DFT results

Within HSE06, PbFAt (space group P4/nmm) is found to have a calculated Eg (direct) of 2.261 eV. CaBi2O4 (space group Fdd2) was studied in HSE12s, where its calculated Eg (direct) equals 2.220 eV and its harmonic average of the effective mass of holes over crystal directions equals 0.578 m₀. Within PBEsol, the HgZn₂S₂Se (11-20) surface (space group P3m1) (9.9 Å film) is found to have a calculated Eg (direct) of 1.327 eV. Within HSE06+D3, an atomically thin sheet of MgPb₂I₆ (space group C2/m) (3 layers) is found to have a calculated Eg (direct) of 3.530 eV. the K₂CdSbH (100) surface (space group P2₁/m) (21.2 Å film) was studied in LAK, where its calculated Eg (direct) equals 1.051 eV. the Na₂ScO₆I (11-20) surface (space group R-3) (11.0 Å film) was studied in HISS, where its calculated Eg (direct) equals 3.079 eV. the Ca₂RuH₆ (111) surface (space group Fm-3m) (16.4 Å film) was studied in r2SCAN+D3(BJ)-ATM, where its calculated Eg (direct) equals 2.810 eV. As measured, bulk CeTi2O6 (C2/m) has a band gap of 2.7 eV. the CeTi₂O₆ (11-20) surface (space group P-31m) (10.1 Å film) was studied in HSE12, where its calculated Eg (direct) equals 4.326 eV.